First-principles data

compound & symmetry & case & method & result \\
\hline
tetragonal Hf3Ge2 & No. 127 & +2.4% axial strain in the [110] direction & GGA-PBEsol & density of states within about 0.2 eV of the Fermi energy 0.685 states/eV per atom; strain-induced change in total energy 6.493 meV atom⁻¹; σ (uniaxial, tension positive) 4.408 GPa \\
wurtzite magnesium oxide & - & - & PBE+D3(BJ) & orientationally averaged effective hole mass (harmonic average) 1.016 m_e \\
monoclinic HfNbN2 & No. 12 & - & GGA-PBE & density of states within about 0.2 eV of the Fermi energy 0.344 states/eV per atom \\
tetragonal Sr2HfTiO6 & No. 123 & - & GGA-PBEsol & a-axis length 5.640 Å; c-axis length 4.019 Å; ρ 6.463 g/cm3; mean NN distance 2.137 Å; d_min(O–first shell) 1.941 Å; maximum distance from O to its first-shell neighbors 2.047 Å \\